Simulation summary

compound; method; remark; closest Ni separation at the energetically most favourable adsorption site [Å]; vertical distance above the outermost atom of the clean surface, at the minimum-energy site [Å]; Bader charge at the preferred adsorption site [e]; Hirshfeld spin moment (absolute value) of the adsorbed atom at its global-minimum adsorption site [μB]
single Ru adatom on one pseudomorphic layer of Ni grown on Cu(100); GGA-PBEsol; "the adatom is metastable, as it's lower once it enters or rearranges the surface; the added element's arrangement is assumed"; 2.31; 1.31; -0.05; 1.64